Calculated properties

Calculations on Fe substituting for W (site 2 of 2) in NbW2MoSe8 [Pmm2] (1 in 4) with r2SCAN+rVV10 (remark: doubtful) yield a near-Fermi-level density of states (DOS, window half-width ≈ 0.4 eV) of 0.086 states/eV per atom.
With GGA-PBE, we obtain for Ni2Cu5(100) [C2/m] (d_slab = 11.9 Å) a work function φ of 4.56 eV.